DFT results

HISS run on hexagonal PbAgLa (P6₃mc, hexagonal) finished: density of states within about 0.4 eV of the Fermi level = 0.154 states/eV per atom
LDA run on cubic RhMo₃ (Pm3̄n, cubic) finished: density of states within about 0.4 eV of the Fermi level = 1.184 states/eV per atom
r²SCAN run on trigonal Mo₂CrTiC₂N₂ (P3̄m1, trigonal), 2/2 SL finished: density of states within about 0.4 eV of the Fermi level = 0.366 states/eV per atom, spin polarisation near the Fermi level = -4.68 %, largest spin moment on one atom = 0.586 μB
WC run on monoclinic Pd₂Pt₂W (C2/m, monoclinic) finished: density of states within about 0.4 eV of the Fermi level = 0.738 states/eV per atom
r²SCAN run on orthorhombic Ag₂PdSe (Cmcm, orthorhombic) finished: density of states within about 0.4 eV of the Fermi level = 0.141 states/eV per atom
r²SCAN+SOC run on tetragonal AuFeY₂ (P4/mmm, tetragonal) finished: density of states within about 0.4 eV of the Fermi level = 0.935 states/eV per atom, largest orbital moment on one atom, in size = 0.045 μB
r²SCAN run on orthorhombic SnIr₂Ge (Pbcm, orthorhombic), 2/2 SL finished: density of states within about 0.4 eV of the Fermi level = 0.336 states/eV per atom
PBEsol run on RuCo (Pmma) finished: density of states within about 0.4 eV of the Fermi level = 1.293 states/eV per atom, spin polarisation near the Fermi level = 7.19 %, largest spin moment on one atom = 0.541 μB
LDA run on orthorhombic PdIrHf₂Si₂ (Pmc2₁, orthorhombic), 1/1 SL finished: density of states within about 0.4 eV of the Fermi level = 0.517 states/eV per atom
HSE06 run on CoNiInBi (Pmn21) finished: density of states within about 0.4 eV of the Fermi level = 0.438 states/eV per atom
revTPSS run on trigonal V₅Ta (P3̄m1, trigonal) finished: density of states within about 0.4 eV of the Fermi level = 1.588 states/eV per atom
PBEsol run on AuCd-type PtMo finished: density of states within about 0.4 eV of the Fermi level = 0.684 states/eV per atom
PBEsol+SOC run on tetragonal VZn₂Se₂S₂ (P4̄, tetragonal), 2/2 SL finished: density of states within about 0.4 eV of the Fermi level = 0.319 states/eV per atom, largest spin moment on one atom = 1.060 μB, largest orbital moment on one atom, in size = 0.017 μB
r²SCAN+D3(BJ)-ATM run on rhombohedral Y₁₀CP (R3̄m, rhombohedral), 1/1 SL finished: density of states within about 0.4 eV of the Fermi level = 1.205 states/eV per atom
MN15-L run on BaSrZn2Si2 (P4mm) finished: density of states within about 0.4 eV of the Fermi level = 0.174 states/eV per atom
HSE06 run on orthorhombic GaPdNiSrSi (Pma2, orthorhombic), 2/2 SL finished: density of states within about 0.4 eV of the Fermi level = 0.452 states/eV per atom